Simulation summary

| Formula | Space group | Case | Theory | Remark | Result | lab value |
|---|---|---|---|---|---|---|
| Pb3SSe3Zn | Amm2, #38 | - | evGW0@r²SCAN | - | calculated Eg^dir 1.032 eV | - |
| BaCaO6Ti2 | Pmm2, #25 | +2.4% biaxial strain in the (100) plane | r²SCAN+SOC | - | calculated Eg^dir 3.275 eV | - |
| BiGeSe3 | R-3, #148 | on the lattice of SiBiSe3 | B1WC | - | calculated Eg^dir 1.122 eV | - |
| Ag2HgSiS4 | Pmn21 | -1.5% biaxial strain in the (001) plane | GW (G₀W₀@PBEsol) | - | calculated Eg^dir 1.353 eV; median of the energy distribution of optical transitions 6.124 eV | - |
| Pb6SSeTe4 | Cm, #8 | - | DFT-r2SCAN | - | calculated Eg^dir 0.959 eV | - |
| Mg3S2Te | P63mc, #186 | - | DFT (LDA) | - | calculated Eg^dir 1.297 eV | - |
| CsCl-type BaO | Pm-3m | - | HISS+SOC | - | calculated Eg^dir 3.754 eV; hole effective mass (harmonic mean over directions) 0.860 m_e | BaO (NaCl type, Fm-3m): smallest direct gap = 3.98 eV (single crystal, 2 K, direct gap at X point) |
| Co3Fe3Ga3HfTi2 | Imm2, #44 | - | DFT-r2SCAN | doubtful: the gap is so narrow that the bands may be crossed or inverted | calculated Eg^dir 0.076 eV | - |
| Cd3HgS3Te | R3m, #160 | on the lattice of HgZn3S3Te | DFT-HSE06 | - | calculated Eg^dir 0.300 eV | - |
| LaIn2BiSe4 | P2/m | - | AM05 | doubtful: the gap is so narrow that the bands may be crossed or inverted | calculated Eg^dir 0.568 eV | - |
| C5FeO5 | C2/c | at 2 GPa | DD-r²SCANH | - | calculated Eg^dir 6.464 eV | - |
| BaCdAsF | P4/nmm | -0.75% uniaxial strain along [001] | DFT-HSE06 | - | calculated Eg^dir 1.650 eV; hole effective mass (harmonic mean over directions) 0.414 m_e | - |